Simulation summary

HSE predicts that a vacancy on the Ga site near the interface of SiO2 on both polar surfaces of GaN (depth 3.3 Å in the GaN, Ga-polar (0001) face against SiO2, interface 1) (remark: one site in one model; the defect moves or rebonds away from this site; this method missed its lab check) has a trap energy ET − EV for the +3/+2 transition, with respect to the GaN valence band of 0.79 eV, a trap energy ET − EV for the +3/0 transition, with respect to the GaN valence band of 0.81 eV and a trap energy ET − EV for the +2/0 transition, with respect to the GaN valence band of 0.82 eV.
TASK gives interstitial H near the interface of Si3N4 on the polar faces of GaN (4.9 Å into the GaN from interface 2, the N face, (000-1), of GaN against Si3N4, bonded to 1 N at charge +1, bonded to 3 Ga at charge -1) (remark: one site in one model; the same calculation in HSE06 missed its lab check) a trap energy ET − EV for the +1/-1 transition, with respect to the GaN valence band of 2.75 eV.
HISS gives a Ga vacancy near the GaN(0001)/Al2SiO5 interface (d = 4.1 Å from interface 2 into GaN, (000-1) N-face of GaN abutting Al2SiO5, NN: 4 N) (remark: one site in one model; the defect moves or rebonds away from this site; not converged with the cell's size; the same calculation in HSE06 missed its lab check) a trap energy ET − EV for the +3/+2 transition, with respect to the GaN valence band of 1.24 eV and a trap energy ET − EV for the +2/0 transition, with respect to the GaN valence band of 1.32 eV.
r²SCAN gives a V_O–2H complex near the Al2O3/GaN(0001) interface (1.1 Å from the Ga-face GaN (0001) interface (interface 1) into the amorphous Al2O3) (remark: one site in one model; one charge is only metastable; the passivant doesn't stay bonded at the defect; the same calculation in HSE06 missed its lab check) a trap energy ET − EV for the +3/+2 transition, with respect to the GaN valence band of -0.71 eV.
TASK gives an Al vacancy near the interface of pseudomorphic Al0.5Ga0.5N on GaN(0001) (6.0 Å into the Al0.5Ga0.5N from interface 2, the N face, (000-1), of GaN against Al0.5Ga0.5N, at a site bonded to 4 N) (remark: one site in one model; a metastable level in HSE06; the defect moves or rebonds away from this site; includes a wider rearrangement of the stack; not converged with the cell's size; the same calculation in HSE06 missed its lab check) a trap energy ET − EV for the +3/+2 transition, with respect to the GaN valence band of 0.35 eV.